Computed values

| Compound | Space group | System | Theory | Remark | Result |
|---|---|---|---|---|---|
| InRhO3 perovskite | - | (001) face, 10.5 Å thick | r2SCAN | - | valence band maximum below the vacuum level 5.17 eV |
| ordered BeCd0.25Zn0.75Te2 | P3m1, #156 | Bi-for-Zn substitution (site 2 of 3), 16.7% Bi doping | HSE06 | doubtful: the moment doesn't fit the electron count, so bands are partly filled on this k-mesh | calculated energy gap between occupied and unoccupied states 0.000 eV; total spin magnetic moment of the cell 0.778 Bohr magnetons; maximum site-projected spin moment 0.235 Bohr magnetons |
| Cl4 H1 Na5 | R-3m, #166 | (11-20) face, 7.8 Å thick | PBEsol+D3 | - | valence band maximum below the vacuum level 4.64 eV |
| Al1 In4 Mn6 Sn1 Zr1 | P-6m2, #187 | - | PBEsol+DMFT | - | maximum PM-phase persistent d-shell moment 3.277 Bohr magnetons; highest instantaneous on-site magnetic moment of the d electrons 3.496 Bohr magnetons |